First-principles data

GGA-PBEsol gives triclinic Al1 Ca2 Co1 O5 in P1, No. 1 (remark: not the ground state) a formation energy per atom of -2.5 eV per atom.